First-principles data

We ran PBEsol on the (110) surface of Ta3Mo3C4 (space group P4mm) (8.8 Å film) and found that its vacuum work function is 4.00 eV. We ran HSE06 on the (101) surface of TiW4 (space group I4/m) (8.6 Å film) and found that its vacuum work function is 3.93 eV. When the (110) surface of NbMoGe4 (space group C2/m) (9.3 Å film) is calculated with PBEsol, the vacuum work function is 4.81 eV. When a (100)-oriented Hf2RuAu6 surface (space group C2/m, no. 12) (12.0 Å film) is calculated with HLE17, the vacuum work function is 4.94 eV. When the (100) surface of Ir4Co5 (space group I4/mmm) (7.7 Å film) is calculated with HISS (remark: doubtful: the run may have ended in a false, metastable or unconverged electronic or spin state), the vacuum work function is 4.25 eV. When a (11-20)-oriented InAu2Sb surface (space group R-3m, no. 166) (10.4 Å film) is calculated with r²SCAN+SOC, the vacuum work function is 4.58 eV. When a (11-20) slab of LaAl2Ge2 (about 8 Å thick, with Mg for the outermost La) is calculated with PBEsol, the vacuum work function is 4.08 eV. We ran SCAN+rVV10 on a free-standing 2D crystal of CaC12 (space group P6/mmm, no. 191) (1 layer) and found that its vacuum work function is 3.54 eV. When a (001) film of Zr3Au2Zn4 (about 14 Å thick ({10-11} on the underlying hexagonal axes), with Mg for the outermost Zn) is calculated with HSE06, the vacuum work function is 3.66 eV. When a free-standing 2D crystal of Zr2PS2 (space group R-3m, no. 166) (1 layer) is calculated with rVV10, the vacuum work function is 5.58 eV. We ran HSE06 on a (10-10)-oriented Ti3Rh4Au surface (space group R-3m, no. 166) (5.0 Å film) and found that its vacuum work function is 4.11 eV. We ran HSE06 on a (10-11) slab of Co5Te6 (about 11 Å thick, with S for the outermost Te) and found that its vacuum work function is 5.12 eV. When a (001)-oriented WPd4 surface (space group I4/m, no. 87) (9.6 Å film) is calculated with HISS+SOC, the vacuum work function is 4.89 eV. We ran HSE06 on a (010)-oriented Ta5Sn surface (space group Cmmm, no. 65) (20.5 Å film) and found that its vacuum work function is 5.04 eV. We ran r²SCAN+SOC on a (10-11)-oriented LaY4Al2 surface (space group R-3m, no. 166) (13.5 Å film) and found that its vacuum work function is 3.05 eV. We ran r²SCAN+rVV10 on a (11-20)-oriented CoPtGe4 surface (space group R-3m, no. 166) (6.1 Å film) and found that its vacuum work function is 4.81 eV. We ran TM on the (11-20) surface of TiPtGa (space group P63/mmc) (4.4 Å film) and found that its vacuum work function is 4.72 eV. When the (110) surface of Zr8Sn (space group I4/mmm) (13.6 Å film) is calculated with HISS, the vacuum work function is 3.83 eV. When a (100)-oriented ThAu2Si2 surface (space group I4/mmm, no. 139) (8.6 Å film) is calculated with LDA, the vacuum work function is 4.58 eV. When the (100) surface of CaSc2Pd2 (space group P4/mbm) (3.9 Å film) is calculated with PBEsol, the vacuum work function is 3.41 eV. We ran HSE06 on a (110)-oriented Rh5Zn4Si surface (space group P4/mmm, no. 123) (4.2 Å film) and found that its vacuum work function is 4.81 eV. We ran HISS on the (11-20) surface of VTi3C3N (space group R3m) (6.0 Å film) and found that its vacuum work function is 3.64 eV. We ran WC on a (110) slab of ordered Sr1.5Ca0.5Zn (about 8 Å thick, with Ba for the outermost Ca) and found that its vacuum work function is 1.20 eV. When a (10-10) slab of Mg3Y3Ir2Au (about 13 Å thick (on the ordered crystal's own axes), with La for the outermost Y) is calculated with BLYP, the vacuum work function is 1.44 eV.